DFT results

Crystal  Symmetry  Functional  Remark  Pugh ratio (K/G)  Compressional wave velocity [km s⁻¹]  Sound velocity v_T (shear mode) [km s⁻¹]  Mean acoustic wave velocity [km s⁻¹]  θ_D [K]  κ_L,min [W/m-K]
Pt2 Sc1 Si3  C2/m, #12  DFT (r2SCAN)  metallic, and in good metals electrons carry most of the heat  2.63  5.25  2.64  2.96  350  0.92